Calculations on amorphous aluminum yttrium oxynitride (Y/(Al+Y) = 0.49, N/(N+O) = 0.43) with r²SCAN (remark: a learned potential made the glass) yield a dielectric constant κ (static) of 15.561.
With r2SCAN+rVV10, we obtain for a-Ga0.45In0.36Sn0.11Zn0.08O1.52 (remark: a learned potential made the glass; this method failed its lab check; its conductivities tend to be low) a thermal conductivity (Allen-Feldman, 300 K) of 0.800 W/m-K and a coefficient of thermal diffusivity at 300 K of 0.314 mm²/s.
Calculations on amorphous hafnium aluminum silicon oxynitride (Al/(Hf+Al+Si) = 0.05, Si/(Hf+Al+Si) = 0.05, N/(N+O) = 0.5) with r2SCAN+rVV10 (remark: a learned potential made the glass) yield a dens. of 9.59 g/cm^3.
With r²SCAN, we obtain for a-Sn0.53Zn0.47Ox (remark: a learned potential made the glass) a dielectric constant κ (static) of 14.836.
With r2SCAN+rVV10, we obtain for a-Si0.54B0.31P0.15O1.92 (remark: a learned potential made the glass) a high-frequency relative permittivity (ε_∞) of 2.17 and a static dielectric constant κ of 3.87.
With r2SCAN+rVV10, we obtain for a-Se0.62As0.22Si0.16 (remark: a learned potential made the glass) a dens. of 3.83 g/cm^3.
Calculations on amorphous silicon-carbon-hydrogen (31 at.% Si, 51 at.% C and 18 at.% H, ρ = 2.512 g/cm³) with r2SCAN+rVV10 (remark: a learned potential made the glass) yield a site-averaged C Born charge of -1.54 e, a site-averaged H Born charge of -0.03 e and a site-averaged Si Born charge of 2.53 e.
Calculations on a-In0.54Sn0.24Zn0.14Si0.08O1.59 with r2SCAN+rVV10 (remark: a learned potential made the glass; this method failed its lab check; its conductivities tend to be low) yield a thermal conductivity (Allen-Feldman, 300 K) of 0.732 W/m-K and a coefficient of thermal diffusivity at 300 K of 0.297 mm²/s.
Calculations on amorphous Hf37Al36Zr27 oxide with r2SCAN with HSE06's shift (remark: a learned potential made the glass) yield a calculated Tauc-plot optical bandgap of 5.391 eV and a RI at 633 nm of 1.997.
With r2SCAN+rVV10, we obtain for a-O-Hf-Ti (16.7 at.% Hf and 16.7 at.% Ti, balance O) (remark: a learned potential made the glass; this method failed its lab check; its conductivities tend to be low) a thermal conductivity at 600 K from Allen-Feldman theory of 1.09 W/m-K.
With r2SCAN+rVV10, we obtain for a-Nb0.34Te0.66O2.17 (remark: a learned potential made the glass) a mass density ρ_m of 5.174 g/cm^3, a tensile modulus of 55.396 GPa, an average coordination number of the cations of 4.601, an average bond length of 1.967 Å and an energy of formation ΔE_f of -1.748 eV/atom.
With r2SCAN+rVV10, we obtain for a-Si0.35Al0.31B0.2P0.14O1.81 (remark: a learned potential made the glass) a site-averaged Al Born charge of 2.72 e, a site-averaged B Born charge of 2.18 e, a site-averaged O Born charge of -1.59 e, a site-averaged P Born charge of 3.50 e and a site-averaged Si Born charge of 3.16 e.